Calculations on La3Pd2CuAl3 in P-62m, no. 189 with DFT-PBEsol yield an elastic modulus C33 of 154.3 GPa, an elastic modulus C44 of 52.28 GPa, a ν_VRH of 0.308, an aggregate compressional wave velocity VP of 4.434 km s⁻¹, a shear sound speed (polycrystalline) of 2.337 km s⁻¹ and a Debye temperature ΘD from the average sound velocity of 281.9 K.